Calculated properties

When GaAlBAs3 (010) (Cm, No. 8) (5.6 Å slab) is calculated with HSE06, the surface energy γ is 0.81 J m-2.

We ran PBEsol on the (100) facet of zirconium tantalum cobalt silicide ZrTaCoSi2 (I-4m2, No. 119) (3.8 Å slab) and found that its density of electronic states g(E) within roughly 0.2 eV on either side of the Fermi level is 0.959 states/eV per atom and its maximum site-projected spin moment is 0.000 μB.

When intermetallic PtAgBi2 (P-3m1, No. 164) is calculated with PBEsol, the cell volume per atom is 23.8 Å³ per atom.

We ran PBEsol on the magnesium nickel hydride MgNi2H3 (Cmce, No. 64) and found that its density of electronic states g(E) within roughly 0.4 eV on either side of the Fermi level is 0.277 states/eV per atom, its G_Hill is 61.81 GPa, its Hill-averaged Young's modulus is 159.5 GPa, its polycrystalline Poisson's ratio ν (Hill average) is 0.290, its longitudinal wave speed c_L in a polycrystal is 6.272 km s⁻¹ and its polycrystalline transverse sound velocity is 3.410 km s⁻¹.

We ran MS1 on a substitutional lead impurity at the indium site (site 1 of 3) in In3Ga3As2Sb4 (P3m1, No. 156) (1 out of 9) (remark: doubtful: it includes the strain energy of another functional's geometry) and found that its substitution energy E_sub is 0.78 eV.

We ran HSE06+D3(BJ) on Sn2S2SeTe (Pm) (remark: doubtful: it includes the strain energy of another functional's geometry) and found that its ΔE_f is -0.38 eV atom⁻¹.

We ran PET-OMat-S (machine-learned potential) on Hf4SnC2Se (P-6m2, No. 187) and found that its elastic constant C44 is 103.4 GPa, its polycrystalline Poisson's ratio ν (Hill average) is 0.235, its longitudinal wave speed c_L in a polycrystal is 4.811 km s⁻¹, its polycrystalline transverse sound velocity is 2.830 km s⁻¹ and its Debye temperature Θ_D from the average sound velocity is 364.7 K.

We ran PBEsol on intermetallic MnPt4Co4 (I4/mmm, No. 139) and found that its ΔE_f is -0.08 eV atom⁻¹.